Crystal; Space group; System; Method; Result
intermetallic Fe2CoIr3; Cmmm; Mössbauer hyperfine parameters of 193Ir; DFT-r2SCAN; average isomer shift relative to Ir metal 0.09 mm/s
Sr4FeSnO8; P4/mmm; -; r2SCAN+U; E_f -2.60 eV per atom
CeFe2Br8; C2/m; -; DFT-HSE06; "max abs(m) in Fe atomic spheres 3.69 Bohr magnetons; max abs(m) in Ce atomic spheres 0.79 Bohr magnetons; max abs(m) in Br atomic spheres 0.11 Bohr magnetons"
intermetallic Ir3Zn2Ga2; R-3m; -; DFT-r2SCAN; "nearest-neighbour Ir–Ga distance 2.49 Å; nearest-neighbour Ir–Zn distance 2.52 Å"
La6GeP2S3; C2/m; -; r2SCAN+rVV10; "reflectance at 450 nm 29 %; reflectance at 550 nm 23 %; reflectance at 633 nm 22 %; reflectance at 650 nm 22 %"
RuO(PO4); C2/c; -; DFT-r2SCAN; elastic modulus c46 -6.0 GPa
Ag2MgPdF6 (silver magnesium palladium fluoride); C2/m; -; DFT-r2SCAN; "distance to the convex hull 29 meV/atom; cohesive energy 3.71 eV per atom; ρ_calc 5.80 g/cc"
ScFe6Ge6 (scandium iron germanide); P6/mmm; -; DFT-r2SCAN; "reflectance at 450 nm 45 %; reflectance at 550 nm 52 %; reflectance at 633 nm 53 %; reflectance at 650 nm 53 %"